[DFT-PBEsol] Rh2CuAl8 (C2/m): heat of formation = -0.46 eV per atom
[optB88-vdW] RuSn₂ intermetallic (I4/mcm), Sn-site Ti, 1 in every 16 substituted: DOS within ~0.4 eV of EF = 0.634 states/eV per atom
[DD-RSH-CAM] LiSr4B3N6 (Im-3m), neutral B vacancy, 28-atom cell (remark: doubtful): computed largest spacing between adjacent energy levels near the Fermi level = 2.160 eV
[DFT-PBEsol] MnCoPt₄Ni₈ intermetallic (P1̄): DOS within ~0.4 eV of EF = 1.376 states/eV per atom, spin polarization near the Fermi level = -43.43 %, largest local spin magnetic moment μ_spin = 3.351 Bohr magnetons, excess enthalpy over a mechanical mixture of C2/m CoPt₂Ni₄ and C2/m MnPt₂Ni₄ = -8.011 meV/atom
[rSCAN] Y₂Ir₆AlB₃ (yttrium iridium aluminum boride) (P6̄m2): DOS within ~0.4 eV of EF = 0.366 states/eV per atom
[r2SCAN-L] Sc6CuAuAl4 (I4/mmm): atomic volume = 18.8 Å³/atom
[HISS] SrGeOSe₂(100) (P2₁2₁2₁), 7.0-Å-thick slab (remark: doubtful: it includes the strain energy of another functional's geometry): γ_surf = 0.47 J m⁻²
[DFT-r2SCAN] PuO (plutonium oxide) (R3̄m), neutral Pu self-interstitial, simulation box of 28 atoms (remark: doubtful): DOS within ~0.4 eV of EF = 0.966 states/eV per atom, spin polarization near the Fermi level = -4.98 %
[DFT-r2SCAN] AuAlS₂ (gold aluminum sulfide) (P2/c), (010) face, 3.5-Å-thick slab: computed direct band gap = 2.360 eV
[DFT-r2SCAN] CaYPt2 (P4/mmm): DOS within ~0.2 eV of EF = 0.397 states/eV per atom, ⟨vF⟩ = 8.017 10⁵ m/s
[vdW-DF3-opt1] CuBiO₃ (copper bismuth oxide) (P2₁/c): computed band-gap energy = 0.53 eV
[DFT-HSE06] In₉Sn₂Bi intermetallic (P4/mmm), neutral In-on-Sn antisite defect, simulation box of 24 atoms (remark: doubtful: the cells may differ in a second way, such as a distortion that only some of them made, so their differences needn't come from the stated change): DOS within ~0.4 eV of EF = 0.435 states/eV per atom
[DFT (LDA)] ordered Zr₀.₅Hf₀.₅S₁.₅Te₀.₅ (Cm) (remark: doubtful: it includes the strain energy of another functional's geometry): heat of formation = -1.59 eV per atom
[r2SCAN+rVV10] Mg₇NiO₈ (magnesium nickel oxide) (P4/mmm), neutral Mg monovacancy (site 1 of 4), 32-atom simulation cell, with respect to the elemental phases (remark: doubtful: it includes the strain energy of another functional's geometry): E_form = 8.11 eV
[MACE-MPA-0 (machine-learned potential)] La₆Pd₁₃Zn₄ intermetallic (Im3̄m), Pd-site In (6-fold site), 1 in every 26 substituted: substitution energy E_sub = 1.91 eV
[DFT-HSE06] Cu₂InO₄ (copper indium oxide) (I4₁/a): largest local spin magnetic moment μ_spin = 0.643 Bohr magnetons
[DFT-PBEsol] Ge₂Te₃(112̄0) (R3̄m), 4.1-Å-thick slab: average nearest-neighbor distance = 2.666 Å, extent of the slab's atomic coordinates along the surface normal = 2.465 Å, separation of the closest pair of atoms = 2.650 Å
[HSE06@PBE] orthorhombic sodium fluoborate: computed direct band gap = 10.84 eV
[DFT-r2SCAN] Ba₂SiSe₄ (P2₁/m), Ba-site Rb (11-fold site), Rb doping level: 12.5%: unit-cell parameter a = 7.036 Å, lattice constant b = 6.883 Å, length of lattice vector c = 9.385 Å, mean distance between the dopant and its 11 nearest neighbours = 3.602 Å, change in cell volume per atom = -0.458 %
[PBEsol+DMFT] VIr₂Al₈ intermetallic (Immm), (001) face, 5.5-Å-thick slab: largest long-lived d-shell local moment in the paramagnetic state = 0.637 Bohr magnetons, largest equal-time local magnetic moment of any d shell = 1.997 Bohr magnetons, quasiparticle mass enhancement = 1.200
[HISS] Sc2Cu2Sn (Cmmm), (110) surface, 7.9 Å film: DOS within ~0.2 eV of EF = 0.522 states/eV per atom
[DFT-PBEsol] Ca₂Co₃O₈ (calcium cobalt oxide) (C2/m): DOS within ~0.4 eV of EF = 0.527 states/eV per atom, spin polarization near the Fermi level = -61.68 %, largest local spin magnetic moment μ_spin = 0.737 Bohr magnetons
[DFT-PBEsol] TaW₅Mo₃ intermetallic (P1̄), neutral Mo monovacancy (site 1 of 4), 36-atom simulation cell, with respect to the elemental phases: E_form = 4.05 eV
[r2SCAN+SOC] Y₂ScTe₂ (yttrium scandium telluride) (P4/mbm), Y-site Ti, 1 in every 12 substituted: DOS within ~0.4 eV of EF = 0.868 states/eV per atom
[DFT-r2SCAN] Na₃TeH (P6₃/mmc), Te-site As, 1 in every 6 substituted: substitution energy E_sub = 2.74 eV
[DFT-HSE06] SmScSi (samarium scandium silicide) (I4/mmm): DOS within ~0.2 eV of EF = 0.260 states/eV per atom, spin polarization near the Fermi level = 56.34 %, largest local spin magnetic moment μ_spin = 5.832 Bohr magnetons
[DFT-r2SCAN] Pt3Ni5 (P4/mmm), (110) surface, 7.5 Å film: DOS within ~0.2 eV of EF = 1.044 states/eV per atom, spin polarization near the Fermi level = -57.36 %, largest local spin magnetic moment μ_spin = 1.172 Bohr magnetons
[DFT-HSE06] NbIr₄Al₅ intermetallic (P4/mmm), Al-site Ge (site 3 of 3), 1 in every 20 substituted: substitution energy E_sub = 2.69 eV
[DFT-PBEsol] Pd₂NiGe₄ (palladium nickel germanide) (R3̄m), (112̄0) face, 5.8-Å-thick slab: γ_surf = 1.07 J m⁻²
[DFT-HSE06] Mg₄La₅Ag intermetallic (P4/mmm): DOS within ~0.4 eV of EF = 0.851 states/eV per atom
[DFT (LDA)] Sr3SeTe2 (P-3m1): direction-averaged hole mass mh (harmonic mean) = 0.358 mₑ
[DFT-PBEsol] Mg6Y2Zr (P6/mmm), neutral Mg vacancy, 27-atom cell: mean radial displacement of the defect's first coordination shell (positive outward) = -0.067 Å, largest displacement of a host atom = 0.481 Å